Simulation summary

According to harmonic transition-state theory on RPBE//rev-vdW-DF2, Al(CH3CH(CH2)CH3)I_ads → Al(CH3CH(CH2)CH3)_ads + I_ads on Al3Ta(110) (Al termination) (remark: no saddle was found on the path) has a log10 of the forward rate constant in s⁻¹ at 200 °C of 10.9, a log10 of the forward rate constant in s⁻¹ at 300 °C of 11.4, a log10 of the forward rate constant in s⁻¹ at 400 °C of 11.7 and a log10 of the site-normalized backward rate constant in s⁻¹ at unit coverages, 300 °C of 13.1.